At the rev-vdW-DF2 level, TiV2WN4 in P3m1 shows an E_form of -1.2 eV atom⁻¹. At the PET-OMAD-S (machine-learned potential) level, NaRbAu2 in P4/mmm shows an E_form of -0.1 eV atom⁻¹. At the PBEsol level, Ga5P2As3 in I-4m2 shows an E_form of -0.3 eV atom⁻¹. According to vdW-DF3-opt1, Au6ZnCu2 in P-1 has an E_form of -0.1 eV atom⁻¹. At the MACE-MPA-0 (machine-learned potential) level, CsKNaP in P-3m1 shows an E_form of -0.3 eV atom⁻¹. According to PBEsol, AgCoSe2 in I-42d has an E_form of 0.0 eV atom⁻¹. According to r2SCAN+D3(BJ), BaPtCd3 in I4mm has an E_form of -0.4 eV atom⁻¹. At the PET-OMat-S (machine-learned potential) level, Ge5Si in P21 shows an E_form of 0.2 eV atom⁻¹.